First-principles data

| formula | space group | method | remark | result | measured |
|---|---|---|---|---|---|
| C3Hf2Ti2(201) surface | C2/m | DFT-r2SCAN | - | surface formation energy 2.34 J/m2 | - |
| PaPt3 | Pm-3m | DFT-r2SCAN | - | ΔH_f -0.92 eV/atom | - |
| IrSi2 | Fm-3m | DFT-r2SCAN | - | bulk elastic modulus 201 GPa | - |
| GeLaO6P | P2_1/c | DFT-r2SCAN | - | ΔH_f -2.74 eV/atom | - |
| rutile platinum dioxide | P4_2/mnm | DFT-r2SCAN | - | ΔH_f -0.59 eV/atom | PtO2 (phase not stated): formation enthalpy -133.3 kJ/mol |
| O5RuSr2 | Pnma | DFT-r2SCAN | - | largest atom-resolved magnetic moment 0.93 Bohr magnetons; saturation magnetic polarisation J_s 0.00 T; lowest energy among non-FM spin configurations, referenced to FM -21 meV per magnetic atom | - |
| AlRu2Y2 | Immm | DFT-r2SCAN | - | shear elastic modulus 34 GPa; Young's modulus E 92 GPa | - |
| magnesium cyanamide (MgCN2) | Pnma | DFT-HSE06 | - | computed VBM–CBM gap 5.72 eV | - |
| Ga2O5Ru | P2/m | DFT-r2SCAN | - | ΔH_f -1.71 eV/atom | - |
| CsCuF6Mg | Cm | r2SCAN+U | - | calculated density 4.20 g/cm3; energy above the convex hull of competing phases 8 meV per atom | - |
| BiSb2Te4 | R-3m | vdW-DF3-opt2 | - | net spin moment 0.00 μB/atom | - |
| Fe2MnS4 | I-4 | DFT-r2SCAN | - | cell volume per atom 21.3 Å3/atom | - |
| Ca2I3Sn | P-3m1 | r2SCAN+rVV10 | - | ΔH_f -1.52 eV/atom | - |
| zircon-type yttrium chromate(V) | - | r2SCAN+U | - | shear elastic modulus 50 GPa; Young's modulus E 134 GPa | - |
| Ca7H23Ni20 | Cmmm | DFT-r2SCAN | the magnetic order is undecided | net spin moment 0.20 μB/atom | - |
| Ag2CdSnSe4 | P-42m | DFT-r2SCAN | - | cell volume per atom 28.0 Å3/atom | - |